First-principles data

crystal	space group	theory	remark	computed energy gap [eV]
orthorhombic SrCaRu2O6	No. 44	r²SCAN	-	0.0
monoclinic SnGe2S3	No. 8	PBEsol	doubtful: it relaxed to a cell whose proportions differ from the given one's by over 8%	0.2